Calculated properties

[PBEsol+D3(BJ)] Sr2MgSO6 [Fm-3m], Ag substituting for Mg, 1 in 4 (remark: doubtful): total spin moment per cell = 0.091 μ_B, maximum atom-resolved spin moment = 0.007 μ_B
[LDA+U] tetragonal SiS2 [I-42d], substitutional vanadium on the Si site, 1-in-8 replacement: total spin moment per cell = 1 μ_B, maximum atom-resolved spin moment = 1.098 μ_B
[AM05] CaV2O6 [C2/m], C(O) center (site 3 of 3), 1-in-18 replacement: total spin moment per cell = 2 μ_B
[DFT (PBEsol)] Mg3Cd2Zn3S8 [Pm], In substituting for Mg (site 3 of 3), 1 in 6 (remark: doubtful: the moment doesn't fit the electron count, so bands are partly filled on this k-mesh): total spin moment per cell = 0.556 μ_B, maximum atom-resolved spin moment = 0.115 μ_B